DFT results

wurtzite gallium nitride (#186), oxygen on the nitrogen site next to a nitrogen vacancy (O_N–V_N), charge +1, spin 1/2, about Cs symmetry by r2SCAN on HSE06 geometries -> summed spin population Σρ(Ga) 0.63 electrons, summed spin population Σρ(N) 0.30 electrons, summed spin population Σρ(O) 0.07 electrons